We ran r2SCAN on Hf3TaMn3Fe5 [P3m1] and found that its Hf 5d PDOS at EF (states/eV/Hf atom) is 0.32, its Ta 5d PDOS at EF (states/eV/Ta atom) is 0.37, its Mn 3d PDOS at EF (states/eV/Mn atom) is 0.68 and its Fe 3d PDOS at EF (states/eV/Fe atom) is 0.33.
When La2CoGeN [P2_1/m] is calculated with r2SCAN, the La 5d PDOS at EF (states/eV/La atom) is 0.34, the La 4f PDOS at EF (states/eV/La atom) is 0.063, the Co 3d PDOS at EF (states/eV/Co atom) is 1.13, the Ge 4s PDOS at EF (states/eV/Ge atom) is 0.011, the Ge 4p PDOS at EF (states/eV/Ge atom) is 0.34 and the N 2p PDOS at EF (states/eV/N atom) is 0.17.
When MnCo2Zn [Imm2] is calculated with r2SCAN, the Mn 3d PDOS at EF (states/eV/Mn atom) is 0.22, the Co 3d PDOS at EF (states/eV/Co atom) is 0.48 and the Zn 3d PDOS at EF (states/eV/Zn atom) is 0.013.
When Cu6Ga6Sn [Immm] is calculated with r2SCAN, the Cu 3d PDOS at EF (states/eV/Cu atom) is 0.10, the Ga 4s PDOS at EF (states/eV/Ga atom) is 0.093, the Ga 4p PDOS at EF (states/eV/Ga atom) is 0.33, the Sn 5s PDOS at EF (states/eV/Sn atom) is 0.091 and the Sn 5p PDOS at EF (states/eV/Sn atom) is 0.16.